crystal; system; theory; remark; result
the second transition state in the aqueous cleavage of the Si-Si bond of SiH2(OH)-Si(SiH3)3 (a cluster model of silicon) by HF; "3 further explicit waters, etchant at 1 mol/L, associative path; at this point: Si-Si breaks"; ωB97M-V/SMD//B3LYP-D4; the vibrations don't confirm a saddle; "Wiberg bond index of the Si–Si bond to the leaving group 0.19; IAO partial charge of the central Si 1.38 e; net atomic charge of the leaving Si from IAO population analysis -0.51 e"
transition state in the aqueous cleavage of the Si-Si bond of SiH3-SiH3 (a cluster model of silicon) by HF with acetic acid; "3 further explicit waters, etchant at 1 mol/L, its parts already together, direct path with no adduct; at this point: Si-F forms, Si-Si breaks and 4 H transfers"; ωB97M-V/SMD//B3LYP-D4; -; "Wiberg bond index of the Si–Si bond to the leaving group 0.15; IAO partial charge of the central Si 1.00 e; net atomic charge of the leaving Si from IAO population analysis -0.13 e; Wiberg bond order (WBO) of the forming silicon–fluorine bond 0.55"
second transition state in the aqueous cleavage of the Si-Si bond of SiH(GeH3)(SiH3)-SiH3 (a cluster model of SiGe) by HF; "3 further explicit waters, etchant at 1 mol/L, associative path; at this point: Si-Si breaks and H transfer"; ωB97M-V/SMD//B3LYP-D4; -; "Wiberg bond index of the Si–Si bond to the leaving group 0.12; IAO partial charge of the central Si 0.72 e; net atomic charge of the leaving Si from IAO population analysis -0.11 e"
the intermediate in the aqueous oxidation of the Si-Si bond of Si(OSiH3)3-SiH3 (a cluster model of silicon under its native oxide) by HO2⁻; "3 further explicit waters, etchant at 1 mol/L, multistep oxidation; at this point: adduct"; ωB97M-V/SMD//B3LYP-D4; -; "Wiberg bond index of the Si–Si bond to the leaving group 0.83; IAO partial charge of the central Si 1.51 e; net atomic charge of the leaving Si from IAO population analysis 0.28 e"
transition state in the aqueous oxidation of the Si-Si bond of SiH-Si across the dimer of a nine-atom cage cut from Si(100) and capped with H (a cluster model of silicon) by peracetic acid; "3 further explicit waters, etchant at 1 mol/L, one-step oxidation; at this point: 2 Si-O bonds form, Si-Si breaks, O-O breaks and 4 H transfers"; ωB97M-V/SMD//B3LYP-D4; -; "Wiberg bond index of the Si–Si bond to the leaving group 0.74; IAO partial charge of the central Si 0.39 e; net atomic charge of the leaving Si from IAO population analysis 0.02 e; Wiberg bond order (WBO) of the forming silicon–oxygen bond 0.41"
first transition state in the aqueous oxidation of the Si-Si bond of SiH2(OH)-Si(SiH3)(GeH3)2 (a cluster model of SiGe) by H2O2; "3 further explicit waters, etchant at 1 mol/L, multistep oxidation; at this point: Si-O forms and 2 H transfers"; ωB97M-V/SMD//B3LYP-D4; -; "Wiberg bond index of the Si–Si bond to the leaving group 0.88; IAO partial charge of the central Si 0.92 e; net atomic charge of the leaving Si from IAO population analysis -0.16 e; Wiberg bond order (WBO) of the forming silicon–oxygen bond 0.43"
intermediate in the aqueous oxidation of the Si-Si bond of Si(BH3⁻)(SiH3)(OH)-SiH3 (a cluster model of silicon with boron) by HO2⁻; "3 further explicit waters, etchant at 1 mol/L, multistep oxidation; at this point: with the bond whole"; ωB97M-V/SMD//B3LYP-D4; continuum solvation is poor at so high a charge; "Wiberg bond index of the Si–Si bond to the leaving group 0.92; IAO partial charge of the central Si 0.62 e; net atomic charge of the leaving Si from IAO population analysis 0.40 e"
first transition state in the aqueous cleavage of the Si-Si bond of Si(SiH3)(SnH3)(OH)-SiH3 (a cluster model of SiGeSn) by water; "3 further explicit waters, in pure water, direct path with no adduct; at this point: Si-O forms, Si-Si breaks and H transfer"; ωB97M-V/SMD//B3LYP-D4; -; "Wiberg bond index of the Si–Si bond to the leaving group 0.12; IAO partial charge of the central Si 0.95 e; net atomic charge of the leaving Si from IAO population analysis -0.28 e; Wiberg bond order (WBO) of the forming silicon–oxygen bond 0.71"
first transition state in the aqueous cleavage of the Si-Si bond of SiH2(OH)-Si(SiH3)(GeH3)2 (a cluster model of SiGe) by OH⁻; "3 further explicit waters, etchant at 1 mol/L, direct path with no adduct; at this point: Si-O forms, Si-Si breaks and H transfer"; ωB97M-V/SMD//B3LYP-D4; -; "Wiberg bond index of the Si–Si bond to the leaving group 0.81; IAO partial charge of the central Si 0.98 e; net atomic charge of the leaving Si from IAO population analysis -0.18 e; Wiberg bond order (WBO) of the forming silicon–oxygen bond 0.24"
first intermediate in the aqueous cleavage of the Si-Si bond of Si(OH)-Si at a corner of a ten-atom cage cut from silicon and capped with H, as on a (111) face (a cluster model of silicon) by F⁻; "3 further explicit waters, etchant at 1 mol/L, associative path; at this point: adduct"; ωB97M-V/SMD//B3LYP-D4; -; "Wiberg bond index of the Si–Si bond to the leaving group 0.75; IAO partial charge of the central Si 0.81 e; net atomic charge of the leaving Si from IAO population analysis 0.03 e; Wiberg bond index of the newly formed Si–F bond 0.36"
first transition state in the aqueous cleavage of the Si-Si bond of Si(SiH3)2(OH)-SiH3 (a cluster model of silicon) by water (helped by ethylenediamine); "3 further explicit waters, etchant at 1 mol/L, associative path; at this point: Si-O forms and H transfer"; ωB97M-V/SMD//B3LYP-D4; -; "Wiberg bond index of the Si–Si bond to the leaving group 0.96; IAO partial charge of the central Si 0.52 e; net atomic charge of the leaving Si from IAO population analysis 0.37 e; Wiberg bond order (WBO) of the forming silicon–oxygen bond 0.10"
the intermediate in the aqueous cleavage of the Si-Si bond of Si(OH)3-SiH3 (a cluster model of silicon) by water; "4 further explicit waters, in pure water, associative path; at this point: adduct"; ωB97M-V/SMD//B3LYP-D4; -; "Wiberg bond index of the Si–Si bond to the leaving group 0.89; IAO partial charge of the central Si 1.51 e; net atomic charge of the leaving Si from IAO population analysis 0.30 e"
intermediate in the aqueous cleavage of the Si-Si bond of Si(SiH3)2(OH)-SiH3 (a cluster model of silicon) by NH3; "3 further explicit waters, etchant at 1 mol/L, direct path with no adduct; at this point: with the bond broken and a new group on the center"; ωB97M-V/SMD//B3LYP-D4; -; "Wiberg bond index of the Si–Si bond to the leaving group 0.03; IAO partial charge of the central Si 0.95 e; net atomic charge of the leaving Si from IAO population analysis -0.22 e; Wiberg bond index of the newly formed Si–N bond 0.60"
the first transition state in the aqueous cleavage of the Si-Si bond of Si(OH)-Si at a corner of a ten-atom cage cut from silicon and capped with H, as on a (111) face (a cluster model of silicon) by water; "3 further explicit waters, in pure water, associative path; at this point: Si-O forms and H transfer"; ωB97M-V/SMD//B3LYP-D4; the vibrations don't confirm a saddle; "Wiberg bond index of the Si–Si bond to the leaving group 0.51; IAO partial charge of the central Si 0.87 e; net atomic charge of the leaving Si from IAO population analysis -0.15 e; Wiberg bond order (WBO) of the forming silicon–oxygen bond 0.50"
first intermediate in the aqueous cleavage of the Si-Si bond of SiH2-SiH2 in the ring SiH2(SiH2)3 (a cluster model of amorphous silicon) by HF; "3 further explicit waters, etchant at 1 mol/L, associative path; at this point: adduct"; ωB97M-V/SMD//B3LYP-D4; -; "Wiberg bond index of the Si–Si bond to the leaving group 0.77; IAO partial charge of the central Si 0.55 e; net atomic charge of the leaving Si from IAO population analysis 0.03 e; Wiberg bond index of the newly formed Si–F bond 0.30"
first transition state in the aqueous oxidation of the Si-Si bond of SiH2-SiH2 in the ring SiH2(SiH2)3 (a cluster model of amorphous silicon) by peracetic acid; "3 further explicit waters, etchant at 1 mol/L, multistep oxidation; at this point: Si-O forms and 2 H transfers"; ωB97M-V/SMD//B3LYP-D4; -; "Wiberg bond index of the Si–Si bond to the leaving group 0.91; IAO partial charge of the central Si 0.15 e; net atomic charge of the leaving Si from IAO population analysis 0.47 e"
first transition state in the aqueous cleavage of the Si-Si bond of SiF2-Si on an edge of a ten-atom cage cut from silicon and capped with H, as on a (100) face (a cluster model of silicon) by HF; "3 further explicit waters, etchant at 1 mol/L, associative path; at this point: Si-F forms and H transfer"; ωB97M-V/SMD//B3LYP-D4; -; "Wiberg bond index of the Si–Si bond to the leaving group 0.93; IAO partial charge of the central Si 1.19 e; net atomic charge of the leaving Si from IAO population analysis -0.01 e; Wiberg bond order (WBO) of the forming silicon–fluorine bond 0.15"
second transition state in the aqueous oxidation of the Si-Si bond of Si(SiH3)F2-SiH3 (a cluster model of silicon) by H2O2; "3 further explicit waters, etchant at 1 mol/L, multistep oxidation; at this point: Si-O forms, Si-Si breaks, O-O breaks and H transfer"; ωB97M-V/SMD//B3LYP-D4; -; "Wiberg bond index of the Si–Si bond to the leaving group 0.72; IAO partial charge of the central Si 1.26 e; net atomic charge of the leaving Si from IAO population analysis 0.27 e"
intermediate in the aqueous oxidation of the Si-Si bond of SiH3-SiH3 (a cluster model of silicon) by H2O2; "3 further explicit waters, etchant at 1 mol/L, multistep oxidation; at this point: adduct"; ωB97M-V/SMD//B3LYP-D4; -; "Wiberg bond index of the Si–Si bond to the leaving group 0.99; IAO partial charge of the central Si 0.48 e; net atomic charge of the leaving Si from IAO population analysis 0.35 e; Wiberg bond index of the newly formed Si–O bond 0.25"
the second transition state in the aqueous cleavage of the Si-Si bond of SiH2(OH)-Si(OH)3 (a cluster model of silicon) by water; "3 further explicit waters, in pure water, associative path; at this point: Si-Si breaks"; ωB97M-V/SMD//B3LYP-D4; -; "Wiberg bond index of the Si–Si bond to the leaving group 0.39; IAO partial charge of the central Si 1.21 e; net atomic charge of the leaving Si from IAO population analysis 1.04 e"
first intermediate in the aqueous cleavage of the Si-Si bond of SiH3-SiH3 (a cluster model of silicon) by OH⁻; "3 further explicit waters, etchant at 1 mol/L, associative path; at this point: adduct"; ωB97M-V/SMD//B3LYP-D4; -; "Wiberg bond index of the Si–Si bond to the leaving group 0.96; IAO partial charge of the central Si 0.54 e; net atomic charge of the leaving Si from IAO population analysis 0.31 e; Wiberg bond index of the newly formed Si–O bond 0.35"
second transition state in the aqueous oxidation of the Si-Si bond of Si(OSiH3)3-SiH3 (a cluster model of silicon under its native oxide) by HO2⁻; "3 further explicit waters, etchant at 1 mol/L, multistep oxidation; at this point: Si-O forms, Si-Si breaks, O-O breaks and H transfer"; ωB97M-V/SMD//B3LYP-D4; -; "Wiberg bond index of the Si–Si bond to the leaving group 0.63; IAO partial charge of the central Si 1.59 e; net atomic charge of the leaving Si from IAO population analysis 0.35 e"
the second transition state in the aqueous cleavage of the Si-Si bond of Si(OH)2F-SiH3 (a cluster model of silicon) by HF; "3 further explicit waters, etchant at 1 mol/L, associative path; at this point: Si-Si breaks and 3 H transfers"; ωB97M-V/SMD//B3LYP-D4; -; "Wiberg bond index of the Si–Si bond to the leaving group 0.18; IAO partial charge of the central Si 2.00 e; net atomic charge of the leaving Si from IAO population analysis -0.27 e"
aqueous SiH(OH)-SiH2 in the ring SiH(OH)(SiH2)3; pre-attack state, target bond denoted by the dash; ωB97M-V/SMD//B3LYP-D4; -; "Wiberg bond index of the Si–Si bond to the leaving group 0.94; IAO partial charge of the central Si 0.72 e; net atomic charge of the leaving Si from IAO population analysis 0.16 e; HOMO energy level (E_HOMO) -8.789 eV; LUMO eigenvalue (state may have diffuse character) 0.401 eV"
the intermediate in the aqueous cleavage of the Si-Si bond of Si(OH)3-SiH3 (a cluster model of silicon) by HF2⁻; "6 further explicit waters, etchant at 1 mol/L, associative path; at this point: adduct"; ωB97M-V/SMD//B3LYP-D4; -; "Wiberg bond index of the Si–Si bond to the leaving group 0.87; IAO partial charge of the central Si 1.55 e; net atomic charge of the leaving Si from IAO population analysis 0.27 e; Wiberg bond index of the newly formed Si–F bond 0.43"
the first transition state in the aqueous oxidation of the Si-Si bond of SiH(SiH3)2-SiH3 (a cluster model of silicon) by HO2⁻; "3 further explicit waters, etchant at 1 mol/L, multistep oxidation; at this point: Si-O forms"; ωB97M-V/SMD//B3LYP-D4; -; "Wiberg bond index of the Si–Si bond to the leaving group 0.98; IAO partial charge of the central Si 0.00 e; net atomic charge of the leaving Si from IAO population analysis 0.46 e"
second transition state in the aqueous cleavage of the Si-Si bond of Si(SiH3)F2-SiH3 (a cluster model of silicon) by two HF; "3 further explicit waters, etchant at 1 mol/L, its parts already together, associative path; at this point: Si-Si breaks and 3 H transfers"; ωB97M-V/SMD//B3LYP-D4; -; "Wiberg bond index of the Si–Si bond to the leaving group 0.11; IAO partial charge of the central Si 1.63 e; net atomic charge of the leaving Si from IAO population analysis -0.21 e"
the first transition state in the aqueous cleavage of the Si-Si bond of Si(OH)3-SiH3 (a cluster model of silicon) by HF2⁻; "no further explicit waters, etchant at 1 mol/L, associative path; at this point: Si-F forms"; ωB97M-V/SMD//B3LYP-D4; -; "Wiberg bond index of the Si–Si bond to the leaving group 0.89; IAO partial charge of the central Si 1.54 e; net atomic charge of the leaving Si from IAO population analysis 0.30 e; Wiberg bond order (WBO) of the forming silicon–fluorine bond 0.23"
transition state in the aqueous oxidation of the Si-Si bond of SiH2(SiH3)-SiH3 (a cluster model of silicon) by H2SO5; "3 further explicit waters, etchant at 1 mol/L, its parts already together, one-step oxidation; at this point: 2 Si-O bonds form, Si-Si breaks, O-O breaks and 2 H transfers"; ωB97M-V/SMD//B3LYP-D4; -; "Wiberg bond index of the Si–Si bond to the leaving group 0.76; IAO partial charge of the central Si 0.24 e; net atomic charge of the leaving Si from IAO population analysis 0.54 e; Wiberg bond order (WBO) of the forming silicon–oxygen bond 0.15"
second transition state in the aqueous cleavage of the Si-Si bond of SiH2(OH)-SiH2PH2 (a cluster model of phosphorus-doped silicon) by OH⁻; "3 further explicit waters, etchant at 1 mol/L, associative path; at this point: Si-Si breaks"; ωB97M-V/SMD//B3LYP-D4; -; "Wiberg bond index of the Si–Si bond to the leaving group 0.56; IAO partial charge of the central Si 1.14 e; net atomic charge of the leaving Si from IAO population analysis 0.02 e"
first transition state in the aqueous oxidation of the Si-Si bond of SiH2(SiH3)-SiH3 (a cluster model of silicon) by H2O2; "3 further explicit waters, etchant at 1 mol/L, multistep oxidation; at this point: Si-O forms and 2 H transfers"; ωB97M-V/SMD//B3LYP-D4; -; "Wiberg bond index of the Si–Si bond to the leaving group 0.97; IAO partial charge of the central Si 0.16 e; net atomic charge of the leaving Si from IAO population analysis 0.51 e"
second transition state in the aqueous oxidation of the Si-Si bond of Si(OSiH3)(SiH3)(OH)-SiH3 (a cluster model of silicon with oxygen) by H2O2; "3 further explicit waters, etchant at 1 mol/L, multistep oxidation; at this point: Si-O forms, Si-Si breaks, O-O breaks and 3 H transfers"; ωB97M-V/SMD//B3LYP-D4; -; "Wiberg bond index of the Si–Si bond to the leaving group 0.67; IAO partial charge of the central Si 1.19 e; net atomic charge of the leaving Si from IAO population analysis 0.27 e"